Computed values

Within DFT (r2SCAN), MgMnCu₄ (F4̄3m, no. 216) is found to have an electrons per atom (filled shells, Mn 3d) of 5.5, a band centre from the Fermi level (filled shells, Mn 3d) of -3.52 eV, an electrons per atom (filled shells, Cu 3d) of 9.8 and a band centre from the Fermi level (filled shells, Cu 3d) of -3.20 eV.
Within r2SCAN+rVV10, Rb4Ac3NpTe8 (R-3m) is found to have an electrons per atom (filled shells, Rb 4p) of 6.0, a band centre from the valence band top (filled shells, Rb 4p) of -11.22 eV, an electrons per atom (filled shells, Ac 6d) of 1.8, an electrons per atom (filled shells, Ac 5f) of 0.4, a band centre from the valence band top (filled shells, Ac 5f) of -2.45 eV and an electrons per atom (filled shells, Np 6d) of 1.9.
Within DFT (r2SCAN), Sn2(SO4)3 (R-3) is found to have an electrons per atom (filled shells, O 2p) of 4.9 and a band centre from the valence band top (filled shells, O 2p) of -3.70 eV.
Within r2SCAN+U, TlPb₂PuCl₈ (P2/m, no. 10) is found to have an electrons per atom (filled shells, Tl 6s) of 2.0, a band centre from the valence band top (filled shells, Tl 6s) of -3.35 eV, an electrons per atom (filled shells, Tl 6p) of 0.7, an electrons per atom (filled shells, Pb 6s) of 2.0, a band centre from the valence band top (filled shells, Pb 6s) of -6.84 eV and an electrons per atom (filled shells, Pb 6p) of 1.2.
Within r2SCAN+U, SrCo6O11 (P63/mmc) is found to have an electrons per atom (filled shells, Co 3d) of 7.0, a band centre from the valence band top (filled shells, Co 3d) of -3.18 eV, an electrons per atom (filled shells, O 2p) of 5.0 and a band centre from the valence band top (filled shells, O 2p) of -3.68 eV.
Pd2Cu5Ag (I4/mmm) was studied in DFT (r2SCAN), where its electrons per atom (filled shells, Pd 4d) equals 9.5, its band centre from the Fermi level (filled shells, Pd 4d) equals -2.77 eV, its electrons per atom (filled shells, Cu 3d) equals 9.8, its band centre from the Fermi level (filled shells, Cu 3d) equals -2.38 eV, its electrons per atom (filled shells, Ag 4d) equals 9.8 and its band centre from the Fermi level (filled shells, Ag 4d) equals -5.12 eV.
SrYCr2O8 (F222) was studied in r2SCAN+U, where its electrons per atom (filled shells, Y 4d) equals 1.1, its band centre from the valence band top (filled shells, Y 4d) equals -4.84 eV, its electrons per atom (filled shells, Cr 3d) equals 3.9, its band centre from the valence band top (filled shells, Cr 3d) equals -5.71 eV, its electrons per atom (filled shells, O 2p) equals 4.8 and its band centre from the valence band top (filled shells, O 2p) equals -4.31 eV.
Within DFT (r2SCAN), LaSc₂Ni₉ (P6₃/mmc, no. 194) is found to have an electrons per atom (filled shells, La 5d) of 2.7, a band centre from the Fermi level (filled shells, La 5d) of -2.91 eV, an electrons per atom (filled shells, La 4f) of 0.3, a band centre from the Fermi level (filled shells, La 4f) of -1.89 eV, an electrons per atom (filled shells, Sc 3d) of 1.9 and a band centre from the Fermi level (filled shells, Sc 3d) of -2.39 eV.